Calculated properties

compound & symmetry & case & method & remark & result \\
\hline
Cd$_{2}$HgSeTe$_{2}$ & Imm2 & - & HSE06 & - & length of lattice vector a 4.553 Å; unit-cell edge length b 4.556 Å; unit cell dimension c 19.22 Å; theoretical density 6.327 g/cm³; mean nearest-neighbour distance 2.762 Å; average bond length from Te to its 4 closest atoms 2.825 Å \\
LaInOSe$_{2}$ & Aem2 & - & r2SCAN & - & length of lattice vector a 13.41 Å; unit-cell edge length b 5.832 Å; unit cell dimension c 5.928 Å; theoretical density 6.126 g/cm³; mean nearest-neighbour distance 2.490 Å \\
SrPdH6 & R-3m & -1.5% uniaxial strain along [0001] & r2SCAN & - & length of lattice vector a 4.844 Å; unit cell dimension c 12.14 Å; theoretical density 4.040 g/cm³; mean nearest-neighbour distance 1.749 Å; shortest H–neighbor distance in the first coordination shell 1.617 Å; longest H bond length in the first coordination shell 1.617 Å \\
ordered Mg$_{0.4}$Zn$_{0.6}$O & I4/mmm & - & r2SCAN & - & length of lattice vector a 3.005 Å; unit cell dimension c 21.22 Å; theoretical density 5.628 g/cm³; mean nearest-neighbour distance 2.115 Å \\
lead cadmium iodide Pb$_{2}$CdI$_{6}$ & P$\bar{3}$1m & - & HSE06+D3 & - & length of lattice vector a 7.828 Å; unit cell dimension c 7.156 Å; theoretical density 5.633 g/cm³; mean nearest-neighbour distance 3.072 Å; shortest I–neighbor distance in the first coordination shell 3.026 Å; longest I bond length in the first coordination shell 3.232 Å \\
Ti-Co-Ni compound TiCo$_{2}$Ni & Cmmm & - & r2SCAN & doubtful & length of lattice vector a 5.004 Å; unit-cell edge length b 5.003 Å; unit cell dimension c 3.695 Å; theoretical density 8.058 g/cm³; mean nearest-neighbour distance 2.502 Å; average bond length from Ni to its 12 closest atoms 2.539 Å \\
CaGaAlSe2S2 & P21 & +0.8% biaxial strain in the (010) plane & r2SCAN & - & length of lattice vector a 7.026 Å; unit-cell edge length b 7.619 Å; unit cell dimension c 7.032 Å; theoretical density 3.431 g/cm³; mean nearest-neighbour distance 2.384 Å; longest Ga bond length in the first coordination shell 2.437 Å \\
ordered Sc$_{0.25}$Ga$_{0.25}$Al$_{0.5}$N & R3m & biaxially strained by +2.25% in the (0001) plane & r2SCAN & - & length of lattice vector a 3.265 Å; unit cell dimension c 31.38 Å; theoretical density 3.864 g/cm³; mean nearest-neighbour distance 1.941 Å; shortest Sc–neighbor distance in the first coordination shell 2.045 Å; longest Sc bond length in the first coordination shell 2.128 Å \\
ordered W$_{0.75}$Mo$_{0.25}$Ta$_{2}$ & Immm & external pressure of 16 GPa & r2SCAN & - & length of lattice vector a 4.505 Å; unit-cell edge length b 6.379 Å; unit cell dimension c 13.49 Å; theoretical density 17.95 g/cm³; mean nearest-neighbour distance 2.739 Å; shortest W–neighbor distance in the first coordination shell 2.743 Å \\
barium lanthanum oxide Ba$_{3}$LaO$_{4}$ & C2/m & biaxially strained by -4.5% in the (001) plane & r2SCAN & - & length of lattice vector a 12.19 Å; unit-cell edge length b 3.634 Å; unit cell dimension c 6.935 Å; theoretical density 6.771 g/cm³; mean nearest-neighbour distance 2.541 Å; shortest La–neighbor distance in the first coordination shell 2.457 Å \\
YZr3Al8 & R3m & - & r2SCAN & - & length of lattice vector a 5.361 Å; unit cell dimension c 26.33 Å; theoretical density 4.397 g/cm³; mean nearest-neighbour distance 2.815 Å \\
ZrGeO$_{4}$ & Cmmm & biaxially strained by +1.6% in the (010) plane & HSE06 & - & length of lattice vector a 6.609 Å; unit-cell edge length b 6.644 Å; unit cell dimension c 3.108 Å; theoretical density 5.545 g/cm³; mean nearest-neighbour distance 1.961 Å; shortest Ge–neighbor distance in the first coordination shell 1.915 Å \\
ordered Ga$_{0.5}$Al$_{0.5}$As$_{0.5}$Sb$_{0.5}$ & P3m1 & - & r2SCAN & - & length of lattice vector a 4.164 Å; unit cell dimension c 6.883 Å; theoretical density 4.714 g/cm³; mean nearest-neighbour distance 2.515 Å \\
Mg-Rh compound Mg$_{2}$Rh & C2/m & - & r2SCAN & - & length of lattice vector a 4.489 Å; unit-cell edge length b 4.489 Å; unit cell dimension c 5.514 Å; theoretical density 4.953 g/cm³; mean nearest-neighbour distance 2.666 Å; average bond length from Rh to its 8 closest atoms 2.668 Å \\
YAsSe4 & P-1 & at 0.5 GPa & r2SCAN+D3(BJ) & - & length of lattice vector a 6.816 Å; unit-cell edge length b 6.946 Å; unit cell dimension c 6.953 Å; theoretical density 4.943 g/cm³; mean nearest-neighbour distance 2.408 Å; mean As-site bond distance (CN = 4) 2.329 Å \\
Sn3As2SeS5 & P1 & -0.5% biaxial strain in the (010) plane & PBEsol & - & length of lattice vector a 6.509 Å; unit-cell edge length b 6.833 Å; unit cell dimension c 6.996 Å; theoretical density 4.525 g/cm³; mean nearest-neighbour distance 2.455 Å; shortest As–neighbor distance in the first coordination shell 2.275 Å \\